Simulation summary

Within SOGGA, the (100) surface of La3Co (Pnma) (6.9 Å film) is found to have a work function of 2.8 eV.

Within r2SCAN meta-GGA, Pt1 Y3 Zn2 (P3̄m1) is found to have an enthalpy of formation of -0.7 eV atom⁻¹.

the Ni1 Ru1 Y2 (110) surface (P4/mmm) (thickness t = 7.1 Å) was studied in DFT-LDA, where its work function equals 3.3 eV.

Within HISS, the ordered CdSe₀.₇₅Te₀.₂₅ (112̄0) surface (R3m) (thickness t = 8.7 Å) is found to have a valence band maximum below the vacuum level of 6.4 eV.

the ordered Mg₀.₂₅Cd₀.₂₅Zn₀.₅Te (112̄0) surface (R3m) (thickness t = 11.0 Å) was studied in BEEF-vdW, where its conduction band minimum below the vacuum level equals 3.9 eV.

the ordered Hf₀.₄Zr₀.₄Ti₀.₂N (110) surface (I4mm) (thickness t = 6.7 Å) was studied in HSE06 hybrid DFT, where its calculated E_gap equals 0.0 eV.

Within HSEsol, the (010) surface of Ga2AlP3 (Cc) (11.6 Å film) is found to have a valence band maximum below the vacuum level of 5.9 eV.

Within HSE06 hybrid DFT, Sb substituting for P (SbP) (3-fold site) in Mg1 P2 (Cmce) (1-in-48 replacement) is found to have a substitutional energy of 1.0 eV.

A sheet of ordered PtSe₁.₄Te₀.₆ (Cm) (2L) was studied in r2SCAN+D3(BJ) (remark: doubtful), where its valence band maximum below the vacuum level equals 5.2 eV.

Within SevenNet-0 (machine-learned potential), CeSbTe (P4/nmm) is found to have an enthalpy of formation of -1.2 eV atom⁻¹.

A neutral Cd vacancy in Ba2CdBi2 (Cmc21) (30-atom cell, from the pure elements) was studied in r2SCAN meta-GGA, where its defect formation enthalpy ΔHf equals 1.8 eV.

the Ba2 S3 Sr1 (101̄0) surface (P3̄m1) (thickness t = 7.6 Å) was studied in HSEsol, where its valence band maximum below the vacuum level equals 5.4 eV.

Within PET-OMAD-S (machine-learned potential), Al3 Nb1 Pt3 Ti1 (Pmm2) is found to have an enthalpy of formation of -0.7 eV atom⁻¹.

Within GGA-PBEsol, the Mg1 O3 Se1 (100) surface (Pnma) (thickness t = 5.9 Å) is found to have a conduction band minimum below the vacuum level of 3.3 eV.

Ta substituting for Zr (TaZr) (14-fold site) in Pt5 Zr3 (P4/mmm) (1-in-12 replacement) was studied in r2SCAN meta-GGA, where its cell length a equals 3.491 Å, its unit-cell edge length c equals 11.61 Å, its doped-site bond distance d_avg, averaged over the 14 nearest neighbours equals 3.005 Å and its relative change in volume per atom equals -0.613 %.

Ir2 Nb1 Ta4 W3 (Amm2) was studied in r2SCAN meta-GGA, where its density of states within about 0.4 eV of the Fermi energy equals 0.635 states/eV per atom.

Co3 Nb4 (P6/mmm) was studied in HISS, where its mean atomic volume equals 14 Å3/atom.

A sheet of ordered In₀.₈₇₅Ga₀.₁₂₅Se₀.₆₂₅S₀.₃₇₅ (Pm) (2L) was studied in HISS, where its calculated E_gap equals 2.3 eV.

Within DFT-LDA, In2 Zn1 (Fm3̄m) (remark: doubtful) is found to have a density of states within about 0.4 eV of the Fermi energy of 0.324 states/eV per atom.

Within optPBE-vdW, the Br3 Cs1 Ni1 (112̄0) surface (P6₃/mmc) (thickness t = 14.8 Å) (remark: doubtful: it includes the strain energy of another functional's geometry) is found to have a surface energy γ of 0.3 J/m^2.

As1 Co1 O6 Sr1 (P312) was studied in r2SCAN+rVV10, where its largest atomic spin magnetic moment equals 1.333 Bohr magnetons.

Within DFT-LDA, the Ag5 Ga4 Zn2 (100) surface (C2/m) (thickness t = 9.2 Å) is found to have a density of states within about 0.2 eV of the Fermi energy of 0.382 states/eV per atom.

the Au1 In1 La1 (110) surface (Pnma) (thickness t = 8.1 Å) was studied in BEEF-vdW, where its work function equals 3.5 eV.

Within WC, the Ba1 Li1 P1 (112̄0) surface (P6₃/mmc) (thickness t = 11.2 Å) is found to have a valence band maximum below the vacuum level of 3.0 eV.

Within TM, the Cu2 Ni1 Sn4 (010) surface (C2/m) (thickness t = 10.3 Å) is found to have a density of states within about 0.2 eV of the Fermi energy of 0.410 states/eV per atom.

Ir2 Rh1 (P3̄m1) was studied in HSEsol, where its density of states within about 0.2 eV of the Fermi energy equals 0.752 states/eV per atom and its average vF equals 7.840 10⁵ m/s.

Ta substituting for Zr (TaZr) (4-fold site) in C2 Ga1 Zr4 (Cmcm) (1-in-24 replacement) was studied in rev-vdW-DF2 (remark: doubtful: it includes the strain energy of another functional's geometry), where its substitutional energy equals 0.9 eV.

Within DFT-LDA, a (100) film of Sc2AlN3 (about 11 Å thick ({211} on the underlying cubic axes), with Ga for the outermost Sc) (remark: doubtful) is found to have a work function of 5.1 eV.

Within HSE06 hybrid DFT, the Fr2 Te3 Zn2 (010) surface (C2/m) (thickness t = 4.5 Å) (remark: doubtful: the cells may differ in a second way, such as a distortion that only some of them made, so their differences needn't come from the stated change) is found to have a calculated E_gap of 2.8 eV.

Ru3 V1 (P6₃/mmc) was studied in HSE06 hybrid DFT, where its density of states within about 0.2 eV of the Fermi energy equals 1.017 states/eV per atom.

Within HSE06 hybrid DFT, a neutral N monovacancy (VN) (next to 6 Zr) in ordered Hf₀.₅Zr₁.₅N (P3̄m1) (36-atom simulation cell) is found to have a density of states within about 0.4 eV of the Fermi energy of 0.515 states/eV per atom.

Cr2 H4 K2 Mg1 O10 (P1̄) was studied in HSE06 hybrid DFT, where its cell length a equals 5.682 Å, its lattice parameter b equals 6.471 Å and its unit-cell edge length c equals 7.631 Å.